crystal	symmetry	case	functional	remark	valence band maximum below the vacuum level [eV]
BaAl₂Ti₂O₈	P3̄, no. 147	(101̄1) surface, thickness t = 4.1 Å	DFT-HSE06	-	7.47
Cu₂AlBSe₄	I4̄, no. 82	(1 0 0) surface, thickness t = 5.4 Å	DFT-PBEsol	doubtful: the cells may differ in a second way, such as a distortion that only some of them made, so their differences needn't come from the stated change	5.57
Ca₂NF	Fd3̄m, no. 227	(0 0 1) surface, thickness t = 12.3 Å	N12	-	2.63
ordered WSe₀.₅Te₁.₅	Pmc2₁, no. 26	free-standing 2D crystal, 3-layer	DFT-HSE06	doubtful	4.41
AgBS2	C2/c	(001) surface, 4.6 Å film	DFT-HSE06	-	6.86
Ba₂MgH₆	Fm3̄m, no. 225	(1 1 1) surface, thickness t = 4.6 Å	DFT-PBEsol	-	3.89
CaSn₂Te₃	Immm, no. 71	(0 0 1) surface, thickness t = 13.4 Å	HSE03	-	4.91
ordered Mg₀.₂₅Zn₀.₇₅S₀.₇₅Se₀.₂₅	P3m1, no. 156	(112̄0) surface, thickness t = 5.8 Å	DFT (LDA)	-	6.26